Y₃Au₄Si₄ (space group Immm, #71); r²SCAN+SOC; formation energy from the elements -0.84 eV/atom
(100)-oriented Ba₂As surface (space group I4/mmm, #139), 7.4 Å film; optB88-vdW; DOS near EF (about ±0.2 eV) 0.664 states/eV per atom
(110)-oriented Fr₂RbLuF₆ surface (space group Fm3̄m, #225), 6.8 Å film; r2SCAN; EA 1.18 eV
(100)-oriented TiVC surface (space group I4̄m2, #119), 4.1 Å film; HSE06; EA 3.42 eV
ScMnS₂ (space group P4/mmm, #123); MS-PBEl; computed band gap 0.00 eV
(110)-oriented Y₅PdAl₄ surface (space group P4/mmm, #123), 7.5 Å film; vdW-DF2; DOS near EF (about ±0.2 eV) 1.097 states/eV per atom
La₉In₃C₂ (space group P3̄m1, #164), neutral Inᵢ center, 28-atom cell; r2SCAN; maximum host-atom displacement 0.480 Å
Fe8Al3 (space group R-3m); EAM (force field); C44 63.32 GPa; Poisson's ratio νH in the Hill approximation 0.287; longitudinal wave speed cL in a polycrystal 6.149 km s⁻¹; isotropic aggregate VS 3.361 km s⁻¹; Debye temperature ΘD from the average sound velocity 479.6 K